{"compound": "orthorhombic HfO₂", "space_group": "Pca2₁", "system": "polar o-phase (b < c < a setting), uniaxial tensile stress along [010], lateral stresses relaxed", "method": "r²SCAN", "energy relative to the unstrained structure at 1% tensile strain [meV per atom]": 1.2, "energy relative to the unstrained structure at 2.5% tensile strain [meV per atom]": 7.5, "energy relative to the unstrained structure at 5% tensile strain [meV per atom]": 30.0, "energy relative to the unstrained structure at 7.5% tensile strain [meV per atom]": 67.0, "energy relative to the unstrained structure at 10% tensile strain [meV per atom]": 117.2, "energy relative to the unstrained structure at 12.5% tensile strain [meV per atom]": 178.2}
{"compound": "beta-Ga₂O₃", "system": "N at the O position paired with S at the O position (N_O–S_O), charge -1, on the O site with 4 Ga at 1.87 to 2.07 Å and the O site with 3 Ga at 1.84 to 1.94 Å, atom: Ga with 4 O at 1.96 to 2.08 Å, 1 N at 1.99 Å and 1 S at 2.31 Å, 2.0 Å from the defect", "method": "r²SCAN", "Ga Bader charge q (ground state) [e]": 1.85, "defect-induced change in the Bader charge on gallium [e]": -0.15}
{"compound": "Ta solute at the Σ13(510)[001] symmetric tilt grain boundary of fcc Cu", "system": "on Cu sites, solute coverage 3.07 atoms/nm²", "method": "PBEsol + Landauer transport", "remark": "the same calculation in r2SCAN missed its lab check on pure metals' clean boundaries; may not be converged", "ΔγGB (specific resistance change from the clean GB) [fΩ m²]": 0.348, "Sharvin-corrected specific resistance [fΩ m²]": 0.460, "average electron reflection coefficient [%]": 34.2, "areal Landauer conductance [×10¹⁵ S/m²]": 0.7449}
{"compound": "gaseous TaC9H27N4Si, the monomer of Ta2(C3H9NSi)2(NMe2)6 (C3H9NSi has SMILES C[Si](C)(C)[N-2])", "system": "from the P1̄ structure with 6 formula units per primitive unit cell", "method": "rev-vdW-DF2", "dipole moment [D]": 2.66}
{"compound": "SiH₃Cl(ads) → SiH₃(ads) + Cl(ads) on Mo₃Si(110) (Si termination, I precoverage 5.9 nm⁻²)", "system": "A = 1.35 nm²", "method": "RPBE//rev-vdW-DF2", "remark": "not checked against measurements; an adsorbed state may be short-lived", "energy change of the surface reaction, each species adsorbed on its own [eV]": 1.97}
{"compound": "alpha-Al₂O₃", "system": "Ru interstitial (Ruᵢ), charge -1, spin 1/2, about C1 symmetry, nucleus: O with 3 Al at 1.86 to 2.01 Å and 1 Ru at 2.01 Å, 2.01 Å from the atom with the most spin", "method": "r2SCAN on HSE06 geometries", "remark": "this charge is never the stable one; in a test radical the isotropic part was over 25% off the all-electron value", "Fermi contact hyperfine coupling a_iso of ¹⁷O [MHz]": -4.86, "uniaxial hyperfine constant b of the oxygen-17 nucleus (A∥ = a + 2b) [MHz]": -6.10}
{"compound": "bare In₀.₅Ga₀.₅As(110) surface", "system": "Cl atom (in ClH2Si; bonded to Si) of reacted SiH2Cl2 (split into ClH2Si (on As) and Cl (on Ga)), coverage = 0.69/nm2", "method": "r2SCAN+rVV10", "remark": "the alloy is an ordered stand-in; other products may be lower", "d(Cl–Si) [Å]": 2.10, "Δz above the uppermost heavy atom of the adsorbate-free surface [Å]": 1.4}
{"compound": "surface reaction CH₂CHC* → CHCHC* + H* over η2-CuAl(001) (Al/Cu termination, b < c < a setting)", "method": "harmonic transition-state theory on RPBE//rev-vdW-DF2", "log10 k_fwd (s⁻¹) at 200 °C": -1.2, "log10 k_fwd (s⁻¹) at 300 °C": 1.3, "log10 k_fwd (s⁻¹) at 400 °C": 3.1, "log₁₀(k_−1/s⁻¹), reverse step, per site with θ = 1 for each reacting adsorbate, T = 300 °C": 5.3}